| crystal | space group | case | functional | remark | result |
|---|---|---|---|---|---|
| amorphous SiO2 with 4.1 Si-CH3 per nm² | - | intact adsorbed Hf(OEt)4, coverage 0.34 per nm² | r2SCAN on r2SCAN+rVV10 geometries | one small patch, and a learned potential made the glass | adsorption-induced vacuum level shift ΔE_vac (relative to the surface without adsorbate) 0.09 eV |
| amorphous oxide with a metal composition of In:Ga:Zn = 1:1:2 | - | O atom (bonded to 2 In and 2 Zn; 3.54 Å from the defect) at an O vacancy (charge +2; the missing O was bonded to 1 Ga and 3 Zn; nearest metals Zn at 2.1 Å, Zn at 2.3 Å, Ga at 2.9 Å, Zn at 2.9 Å and Zn at 3.4 Å) | HSE06 on r2SCAN geometries | such values missed their lab check; a learned potential made the glass | ¹⁷O C_Q 1.78 MHz |
| isolated Bi adatom on single-layer MoSe2 | - | - | rev-vdW-DF2 | the same calculation in r2SCAN+rVV10 missed its lab check on barriers; a closer site of lower spin may have been missed | hopping barrier along the easiest diffusion direction 0.041 eV |
| HCOO(ads) on Rh(211) with an initial acetylacetonate coverage of 1.7 per nm² | - | 1.78 nm² cell, acac: acetylacetonate | RPBE//rev-vdW-DF2 | the same calculation in rev-vdW-DF2 missed its lab check on clean surfaces; the clean surface's cell may differ in width | coverage-induced change in adsorption energy from the clean surface (positive if weaker) 0.08 eV |
| diamond-cubic germanium | Fd-3m | defect pair of substitutional C and substitutional S (C_Ge–S_Ge), at the measured lattice, charge +1, C3v symmetry, local vibrational mode: the 2nd highest of 2 | DFT-r2SCAN | - | harmonic vibrational frequency 327 cm^-1; harmonic wavenumber for a supercell of 64 lattice sites with single-k-point sampling 327 cm^-1; ω_harm (¹²C → ¹³C at the defect's C) 317 cm^-1 |
| oxygen vacancy (V_O) close to the interface between amorphous La2O3 and amorphous HfO2 | - | 5.7 Å into the amorphous La2O3 from interface 1, at a site bonded to 4 La, Fermi level at the VBM of amorphous La2O3, against O2 molecules | DFT-r2SCAN | one site in one model; a nearby site is lower; a lower state of another sort isn't counted; not converged with the cell's size; not checked against measurements | formation energy for a defect charge of +1 3.06 eV |
| alpha-molybdenum ditelluride | - | interstitial Co (Co_i) | r2SCAN+rVV10 | - | net atomic charge of Co from Bader analysis, defect charge state 0 -0.08 e; net atomic charge of Co from Bader analysis, defect charge state -1 -0.19 e |
| bare hexagonal La2O3(0001) | - | B atom (in B2H6; bonded to 3 H, and to O of the surface) of reacted B2H6 (rearranged), coverage 0.83 per nm² | HSE06 ΔSCF on r2SCAN+rVV10 geometries | its lab check passed, but had no case like this; other products may be lower; a little less sure, as it converged slowly | BE(B 1s) relative to E_vac of the surface prior to adsorption (single-line experimental calibration) 194.42 eV |
| wurtzite aluminum nitride | - | defect pair of Mg at the Al position and O at the N position (Mg_Al–O_N), charge +1, spin 1/2, about Cs symmetry | PBEsol on HSE06 geometries | - | integrated spin density summed over all Al sites 0.02 electrons; integrated spin density summed over all Mg sites 0.02 electrons; integrated spin density summed over all N sites 0.96 electrons; integrated spin density summed over all O sites 0.00 electrons |
| polar orthorhombic hafnium oxide | Pca2_1 | defect pair of C at the O position and Y at the Hf position (C_O–Y_Hf), charge 0, at a 4-fold site of O, C1 symmetry, atom: the defect's C, with 1 O, 3 Hf and 1 Y as neighbours | DFT-r2SCAN | - | Einstein frequency along the stiffest axis (all other atoms fixed) 736 cm^-1; ν̃_E (intermediate-stiffness axis, all other atoms fixed) 642 cm^-1; ν̃_E (softest axis, all other atoms fixed) 482 cm^-1 |
| clean AlAs(110) | - | reaction H2Se(g) → SeH* + H* (dissociative adsorption; SeH goes to the Al atom and H to the As atom) at two bonded surface atoms (bare Al and bare As), 1.36 nm² cell | r2SCAN+rVV10 | charges from the smooth valence density | total Bader charge of the atoms that came from the gas, at the transition state -0.39 e; summed Bader charge of the atoms from the gas phase in the adsorbed-product state -0.91 e |
| OH/Si(111) (1 ML, atop) | - | Zr atom (in Cl3Zr; bonded to 3 Cl, and to 3 O of the surface) of reacted ZrCl4 (split into Cl3Zr (on O) and Cl (with no bond to the surface)), coverage 0.87 per nm² | r2SCAN on r2SCAN+rVV10 geometries | an idealized termination; other products may be lower | Bader atomic charge q(Zr) in the electronic ground state 2.50 e |
| adsorbate-free Al(111) | - | band of the umbrella of CH3 bonded to N (2 modes per cell) at the reacting site after the step SiMe3(NMe2) → SiMe3* + NMe2*, 1.1 nm² cell | r2SCAN+rVV10 | such values missed their lab check in r2SCAN+rVV10; the product may have lower forms | harmonic vibrational frequency of the band's lowest mode 1415 cm^-1; highest harmonic frequency in the band 1441 cm^-1 |
| ZrO2 in the polar orthorhombic Pca2_1 structure with La replacing 6.25% and Sc replacing 6.25% of the cations, charge-balanced by vacancies on 3.12% of the O sites | - | stress-free, one quasi-random Zr28La2Sc2O62 cell, single domain, axis 1 the long one and 3 along the polarization as counted from fluorite | DFT-PBEsol | not checked against measurements; a more distorted form of the stress-free polar phase is lower | stiffness coefficient C44 70 GPa; stiffness coefficient C55 63 GPa; stiffness coefficient C66 91 GPa |
| otherwise hydrogen-covered Ge0.875Sn0.125(001)-(2×1) surface, epitaxially strained to the Ge lattice parameter (−1.9%) | - | reaction Si2H6(g) → SiH3* + SiH3* (dissociative adsorption) at the two atoms of one dimer (bare Ge and bare Ge), 2.56 nm² cell | RPBE//r2SCAN+rVV10 | r2SCAN+rVV10 missed its lab check on barriers; one random arrangement of the alloy | activation barrier relative to the adsorbed state 0.67 eV; ΔE‡ measured from the infinitely separated reactants 0.89 eV; activation energy for the back reaction 1.94 eV; effective energy barrier (largest climb from any state to any later state on the path) 0.89 eV |
| HfZrO4 | Pc | Ta on Hf's site, polar orthorhombic phase, Hf and Zr in alternate (001) planes, charge 0, spin 1/2, about C1 symmetry, nucleus: Zr with 7 O at 2.04 to 2.26 Å, 3.92 Å from the atom with the most spin | DFT-HSE06 | - | local spin population from Voronoi analysis 0.009 electrons; Ns↑ − Ns↓ in the atom's PAW sphere 0.002 electrons; d-orbital spin population in the atom's PAW sphere 0.007 electrons |
| SnO2 (tin dioxide) | P4_2/mnm | rutile-type structure, in shear on (110) along [001], other stresses relaxed | RPBE | - | true stress in shear at 1.4% strain 1.13 GPa; true stress in shear at 3.5% strain 2.81 GPa; true stress in shear at 7% strain 5.56 GPa; true stress in shear at 10.5% strain 8.19 GPa; true stress in shear at 14% strain 10.6 GPa; true stress in shear at 17.5% strain 12.7 GPa |
| decomposition of surface-bound SiBr2I to surface-bound SiBrI and Br on Si-terminated ZrSi2(021) (c < a < b) | - | - | RPBE//rev-vdW-DF2 | not checked against measurements | ΔEr (each adsorbed species calculated separately) -0.95 eV |
| ligand-exchange pathway from Hf(CH3)2F2 + Al(CH3)3 to Hf(CH3)3F + Al(CH3)2F in the gas phase | - | - | collision-limit rate theory on PW6B95-D3(BJ)//ωB97X-D3(BJ) | not checked against measurements; no saddle was found, and the real rate may be far lower | log10 of an upper limit on the rate constant (cm³ molecule⁻¹ s⁻¹) at 100 °C in the high-pressure limit -13.2; log10 of an upper limit on the rate constant (cm³ molecule⁻¹ s⁻¹) at 200 °C in the high-pressure limit -12.2; log10 of an upper limit on the rate constant (cm³ molecule⁻¹ s⁻¹) at 300 °C in the high-pressure limit -11.5; log10 of an upper limit on the rate constant (cm³ molecule⁻¹ s⁻¹) at 400 °C in the high-pressure limit -11.0 |
| the aqueous cleavage of the Si-N bond of SiF3-N(SiH3)2 (a cluster model of silicon nitride) by acetic acid | - | 3 further explicit waters, etchant at 1 mol/L, associative path | ωB97M-V/SMD//B3LYP-D4 | this method missed its lab check; no saddle was found, so a constrained structure stands in for it | relative Gibbs energy of TS1 (Si-O formation, 25 °C, separated reactants taken as zero) 30.7 kJ/mol |
| adsorbate-free Mo(110) | - | band of the antisymmetric Mo-N stretch of NH bonded to three Mo (the lower in wavenumber of 2 such; one mode per cell) at the reacting site after the step NH2* → NH* + H* (earlier: NH2 is adsorbed alone), 1.1 nm² cell | r2SCAN+rVV10 | such values missed their lab check in r2SCAN+rVV10; the product may have lower forms | harmonic frequency 314 cm^-1; harmonic wavenumber with deuterium substituted for hydrogen 302 cm^-1 |
| Ni (nickel) | Fm-3m | in shear on (110) along [001], other stresses relaxed | DFT-r2SCAN | not checked against measurements; in PBEsol an instability sets in before the peak | engineering shear strain γm corresponding to the stress maximum 31.5 % |
| bulk solid FeF3 | R-3c | etch reaction FeF3(s) + HCl(g) → FeF2Cl(g) + HF(g) | ωB97M-V//r2SCAN+rVV10 | only r2SCAN+rVV10 has a lab check's verdict | overall reaction energy per atom removed 2.70 eV |
| Ni2Al3 | P-3m1 | Ir at the Ni position (Ir_Ni), rich limits set by the pure elements or spontaneous vacancies, ignoring other compounds | RPBE on r2SCAN geometries | not checked against measurements | defect formation energy of dissolved Ir, Ni-rich chemical potentials, bulk Ir reference -0.46 eV; defect formation energy of dissolved Ir, Al-rich chemical potentials, bulk Ir reference -1.95 eV |
| ligand-exchange pathway from WH2Cl4 + BH3 to WH3Cl3 + BH2Cl in the gas phase | - | - | CCSD(T)//ωB97X-D3(BJ) | not checked against measurements | ΔH of reaction at 298 K -58.2 kJ/mol |
| N on O's site near the interface of amorphous Al2O3 on amorphous InGa3Zn2O8 | - | 0.7 Å into the amorphous Al2O3 from interface 1, at a site bonded to 3 Al | DFT-HSE06 | one site in one model; includes a wider rearrangement of the stack; not converged with the cell's size; this method missed its lab check | effective U for charge state +1 0.93 eV; effective U for charge state 0 0.15 eV |
| Ru(CH3CH(CH2)CH3)F4* → Ru(CH3C(CH2)CH3)F4* + H* on the Al/Ru-terminated RuAl(110) surface | - | - | harmonic transition-state theory on RPBE//rev-vdW-DF2 | - | log10 of the forward rate constant in s⁻¹ at 200 °C 0.7; log10 of the forward rate constant in s⁻¹ at 300 °C 2.7; log10 of the forward rate constant in s⁻¹ at 400 °C 4.2; 300 °C reverse rate constant per site at unit coverages, log10(k/s⁻¹) -1.5 |
| the reaction Al(N(CH3)2)(iPr-amd)* → Al(N(CH3)2)* + iPr-amd* on Al-terminated NiAl(100) | - | iPr-amd: N,N'-diisopropylacetamidinate | r2SCAN+rVV10//rev-vdW-DF2 | the same calculation in rev-vdW-DF2 missed its lab check | activation barrier relative to the adsorbed reactant 0.66 eV |
| fluorinated anatase TiO2(101) (F_term = 5.2 nm⁻², F_br = 5.2 nm⁻²) after exchanging 3.4 O nm⁻² for 2 F each | - | removal of one surface atom as TiF4(g), 1.16 nm² cell | rev-vdW-DF2//r2SCAN+rVV10 | not checked against measurements; a rebuilt layer, which a real surface needn't reach; an upper bound | removal energy at the easiest site found, with any ligands taken from the surface 1.35 eV |
| Mo(N(CH3)2)4/SiH3N(CH3)2 thermal ALD of Mo5Si3 on Si-terminated Mo5Si3(110) | - | doses: 10 Pa for 2 s then 100 Pa for 10 s, with 5 s purges | a mean-field microkinetic model on optB88-vdW//rev-vdW-DF2 (worse than guessing on published processes) | this model missed its lab check; growth from the precursor alone may be false; the model has no sink for the precursor's carbon, so any that stays limits growth; saturation is unsure, as dense layers rebuild the surface; unlimited, CVD-like growth from an endless supply of gas, off the film's composition, with solid C favoured | net number of Mo atoms deposited per unit area per cycle at 200 °C 0.32 atoms/nm²; net number of Si atoms deposited per unit area per cycle at 200 °C 0.63 atoms/nm² |
| amorphous In-Ga oxide (In:Ga = 1:1) | - | defect-free, quenched sample 7 | r2SCAN ΔSCF | such values missed their lab check; a learned potential made the glass | Δ(ΔBE) vs. crystalline In2O3 (mean O 1s BE minus mean In 3d BE) 0.12 eV; shift in the mean binding-energy separation (O 1s minus Ga 2p) with respect to crystalline β-Ga2O3 -0.34 eV |
| ligand-exchange pathway from WO2Cl2 + Ga(CH3)3 to WO2(CH3)Cl + Ga(CH3)2Cl in the gas phase | - | - | r2SCAN-D4//ωB97X-D3(BJ) | not checked against measurements | ΔH of reaction at 298 K -29.8 kJ/mol |